Simulation summary

1T-WS2 by LDA (remark: doubtful: it includes the strain energy of another functional's geometry) → E − E_2H 302.5 meV per atom